formula; space group; method; remark; mixing energy relative to LaPtAs and LaPtSb in the P63/mmc structure [meV atom⁻¹]
Pt2La2SbAs; C2/m; PBEsol; doubtful: the cell and its end members may not have kept one structure; 6.454